First-principles data

## trigonal Y2Cu6Ga in P-3m1
r2SCAN results
Vzz at the Ga nucleus: 2.21 ×10²¹ V/m²
asymmetry parameter of the electric field gradient at Ga: 0.00
size of the Ga NMR quadrupolar coupling CQ: 9.15 MHz
highest ν_NQR(Ga): 4.57 MHz

## SrPbBr2F2 in P4mm
r2SCAN results
Vzz at the Sr nucleus: 3.20 ×10²¹ V/m²
asymmetry parameter of the electric field gradient at Sr: 0.00
size of the Sr NMR quadrupolar coupling CQ: 23.6 MHz
highest ν_NQR(Sr): 3.94 MHz
Vzz at the Pb nucleus: 7.57 ×10²¹ V/m²
asymmetry parameter of the electric field gradient at Pb: 0.00

## Cu4ZnAl3 in Pmma
r2SCAN results
Vzz at the Zn nucleus: -0.43 ×10²¹ V/m²
asymmetry parameter of the electric field gradient at Zn: 0.06
size of the Zn NMR quadrupolar coupling CQ: 1.27 MHz
highest ν_NQR(Zn): 0.380 MHz

## monoclinic AgPdZr2F11 in C2/m
r2SCAN results
Vzz at the Ag nucleus: 8.17 ×10²¹ V/m²
asymmetry parameter of the electric field gradient at Ag: 0.06
Vzz at the Zr nucleus: 6.39 ×10²¹ V/m²
asymmetry parameter of the electric field gradient at Zr: 0.92
size of the Zr NMR quadrupolar coupling CQ: 27.2 MHz
highest ν_NQR(Zr): 7.28 MHz

## orthorhombic Sc4HfSb5 in Immm
r2SCAN+rVV10 results
Vzz at the Hf nucleus: -4.20 ×10²¹ V/m²
asymmetry parameter of the electric field gradient at Hf: 0.55
size of the Hf NMR quadrupolar coupling CQ: 342 MHz
highest ν_NQR(Hf): 71.0 MHz

## cubic Nb6MoSn in Pm-3
r2SCAN results
Vzz at the Nb nucleus: -11.1 ×10²¹ V/m²
asymmetry parameter of the electric field gradient at Nb: 0.82
size of the Nb NMR quadrupolar coupling CQ: 85.8 MHz
highest ν_NQR(Nb): 13.5 MHz
Vzz at the Mo nucleus: 0.00 ×10²¹ V/m²
Vzz at the Sn nucleus: 0.00 ×10²¹ V/m²

## orthorhombic Bi2NpO6 in Pnnm
r2SCAN+U results
Vzz at the Bi nucleus: 27.8 ×10²¹ V/m²
asymmetry parameter of the electric field gradient at Bi: 0.49
size of the Bi NMR quadrupolar coupling CQ: 284 MHz
highest ν_NQR(Bi): 46.4 MHz

## Mg3Ga2Cr12Se24 in I-4m2
r2SCAN results
Vzz at the Ga nucleus: -2.25 ×10²¹ V/m²
asymmetry parameter of the electric field gradient at Ga: 0.60
size of the Ga NMR quadrupolar coupling CQ: 9.30 MHz
highest ν_NQR(Ga): 4.92 MHz

## monoclinic Ag2ZnAl2 in C2/c
r2SCAN results
Vzz at the Al nucleus: 1.08 ×10²¹ V/m²
asymmetry parameter of the electric field gradient at Al: 0.95
size of the Al NMR quadrupolar coupling CQ: 3.83 MHz
highest ν_NQR(Al): 1.02 MHz

## monoclinic Mg4Pd2In3 in C2/m
r2SCAN results
Vzz at the Pd nucleus: 3.54 ×10²¹ V/m²
asymmetry parameter of the electric field gradient at Pd: 0.46
size of the Pd NMR quadrupolar coupling CQ: 56.5 MHz
highest ν_NQR(Pd): 16.3 MHz

## monoclinic K2(AsF6)F2 in C2/m
r2SCAN results
Vzz at the K nucleus: -2.17 ×10²¹ V/m²
asymmetry parameter of the electric field gradient at K: 0.50
size of the K NMR quadrupolar coupling CQ: 3.17 MHz
highest ν_NQR(K): 1.65 MHz
Vzz at the As nucleus: -2.32 ×10²¹ V/m²
asymmetry parameter of the electric field gradient at As: 0.14

## tetragonal La2AgSn in P4/mmm
r2SCAN results
Vzz at the Sn nucleus: -2.31 ×10²¹ V/m²
asymmetry parameter of the electric field gradient at Sn: 0.00

## orthorhombic C4H4CuN4O6 in Pmna
r2SCAN+rVV10 results
Vzz at the Cu nucleus: -7.46 ×10²¹ V/m²
asymmetry parameter of the electric field gradient at Cu: 0.79
size of the Cu NMR quadrupolar coupling CQ: 39.7 MHz
highest ν_NQR(Cu): 21.8 MHz
Vzz at the C nucleus: 3.21 ×10²¹ V/m²
asymmetry parameter of the electric field gradient at C: 0.93

## orthorhombic ScHfTi in Cmcm
r2SCAN results
Vzz at the Sc nucleus: -3.38 ×10²¹ V/m²
asymmetry parameter of the electric field gradient at Sc: 0.94
size of the Sc NMR quadrupolar coupling CQ: 18.0 MHz
highest ν_NQR(Sc): 3.49 MHz
Vzz at the Hf nucleus: -9.90 ×10²¹ V/m²
asymmetry parameter of the electric field gradient at Hf: 0.88

## orthorhombic BaCu3Ga in Imma
r2SCAN results
Vzz at the Ba nucleus: -5.73 ×10²¹ V/m²
asymmetry parameter of the electric field gradient at Ba: 0.07
size of the Ba NMR quadrupolar coupling CQ: 32.7 MHz
highest ν_NQR(Ba): 16.4 MHz
Vzz at the Ga nucleus: 5.25 ×10²¹ V/m²
asymmetry parameter of the electric field gradient at Ga: 0.60

## Sr2Fe(BO3)2 in C2/m
r2SCAN+U results
Vzz at the Sr nucleus: 4.32 ×10²¹ V/m²
asymmetry parameter of the electric field gradient at Sr: 0.28
size of the Sr NMR quadrupolar coupling CQ: 31.8 MHz
highest ν_NQR(Sr): 5.27 MHz
Vzz at the Fe nucleus: 16.6 ×10²¹ V/m²
asymmetry parameter of the electric field gradient at Fe: 0.42

## orthorhombic Cs6H4S in Cmcm
r2SCAN+rVV10 results
Vzz at the S nucleus: -2.55 ×10²¹ V/m²
asymmetry parameter of the electric field gradient at S: 0.04
size of the S NMR quadrupolar coupling CQ: 4.29 MHz
highest ν_NQR(S): 2.14 MHz

## orthorhombic Ni14RuGa in Amm2
r2SCAN results
Vzz at the Ru nucleus: -2.05 ×10²¹ V/m²
asymmetry parameter of the electric field gradient at Ru: 0.41
size of the Ru NMR quadrupolar coupling CQ: 22.9 MHz
highest ν_NQR(Ru): 6.65 MHz
Vzz at the Ga nucleus: -5.03 ×10²¹ V/m²
asymmetry parameter of the electric field gradient at Ga: 0.08

## BaSm2Se4 in Pnma
r2SCAN+rVV10 results
Vzz at the Ba nucleus: -1.65 ×10²¹ V/m²
asymmetry parameter of the electric field gradient at Ba: 0.70
size of the Ba NMR quadrupolar coupling CQ: 9.43 MHz
highest ν_NQR(Ba): 5.09 MHz

## orthorhombic CsK2Sn2Cl7 in Imm2
r2SCAN+rVV10 results
Vzz at the Cs nucleus: 2.20 ×10²¹ V/m²
asymmetry parameter of the electric field gradient at Cs: 0.84
size of the Cs NMR quadrupolar coupling CQ: 0.183 MHz
highest ν_NQR(Cs): 0.036 MHz
Vzz at the K nucleus: 2.01 ×10²¹ V/m²
asymmetry parameter of the electric field gradient at K: 0.74

## orthorhombic ZrP2Se7 in Fddd
r2SCAN+rVV10 results
Vzz at the Zr nucleus: -6.01 ×10²¹ V/m²
asymmetry parameter of the electric field gradient at Zr: 0.96
size of the Zr NMR quadrupolar coupling CQ: 25.6 MHz
highest ν_NQR(Zr): 6.81 MHz
Vzz at the P nucleus: 2.55 ×10²¹ V/m²
asymmetry parameter of the electric field gradient at P: 0.83

## MgZn2O3 in Cc
r2SCAN results
Vzz at the Mg nucleus: -0.145 ×10²¹ V/m²
asymmetry parameter of the electric field gradient at Mg: 0.59
size of the Mg NMR quadrupolar coupling CQ: 0.696 MHz
highest ν_NQR(Mg): 0.197 MHz

## hexagonal Mg2Cu3P in P63/mmc
r2SCAN results
Vzz at the Mg nucleus: -1.40 ×10²¹ V/m²
asymmetry parameter of the electric field gradient at Mg: 0.00
size of the Mg NMR quadrupolar coupling CQ: 6.74 MHz
highest ν_NQR(Mg): 2.02 MHz
Vzz at the Cu nucleus: -2.43 ×10²¹ V/m²
asymmetry parameter of the electric field gradient at Cu: 0.91

## monoclinic La2Rh2Ge in C2/c
r2SCAN results
Vzz at the La nucleus: -10.9 ×10²¹ V/m²
asymmetry parameter of the electric field gradient at La: 0.99
size of the La NMR quadrupolar coupling CQ: 54.1 MHz
highest ν_NQR(La): 10.4 MHz
Vzz at the Rh nucleus: 16.2 ×10²¹ V/m²
asymmetry parameter of the electric field gradient at Rh: 0.40